First-principles data

According to PET-OMAD-S (machine-learned potential), zinc blende gallium phosphide has a B0 of 78 GPa. In the lab, it shows a bulk modulus of 88 GPa (293 K). At the LDA level, wurtzite cadmium telluride (space group P6_3mc, hexagonal) shows a B0 of 45 GPa. As measured, CdTe (cubic, F-43m) has a bulk modulus of 42.4 GPa (298 K). According to PET-OMAD-S (machine-learned potential), cadmium sulfide (space group P6_3/mmc, hexagonal) has a B0 of 78 GPa. In the lab, CdS (P63mc) shows a bulk modulus of 61.5 GPa. According to PET-OMAD-S (machine-learned potential), marcasite-type RuAs2 (space group Pnnm) has a B0 of 149 GPa.